Calculated properties

- Al2TeSe, 2D sheet, -1% in-plane biaxial strain: LDA ionization potential (IP) 5.61 eV
- HfZrS4, 2D sheet, +1.5% in-plane biaxial strain: PBEsol mh* (harmonic average over directions) 0.248 m_0, total energy per atom referenced to zero strain 4.716 meV atom⁻¹, mean normal membrane stress (tension positive) 1.362 N/m
- ZrSn3S8 [R-3m], +1.6% strain along [0001], no Poisson relaxation: r2SCAN+D3(BJ)-ATM lowest zone-centre optic mode frequency (negative when imaginary) 23.59 1/cm
- LaGaO3 (lanthanum gallium oxide) [Imma]: PBEsol ΔEf -2.81 eV per atom